La5Ni2Al3 in Cmcm, r2SCAN structure, axes b < c < a by HSE06 + Boltzmann transport with a constant relaxation time (remark: the same calculation in r2SCAN missed its lab check on Hall coefficients for a constant mean free path; the mean Hall coefficient's sign depends on the scattering that is assumed) -> ordinary weak-field Hall coefficient at 295 K (negative if electron-like) (field along a) -0.035 ×10⁻¹⁰ m³/C, ordinary weak-field Hall coefficient at 295 K (negative if electron-like) (field along b) -8.92 ×10⁻¹⁰ m³/C, ordinary weak-field Hall coefficient at 295 K (negative if electron-like) (field along c) 3.71 ×10⁻¹⁰ m³/C, ordinary weak-field Hall coefficient at 295 K (negative if electron-like) (averaged over directions) -1.75 ×10⁻¹⁰ m³/C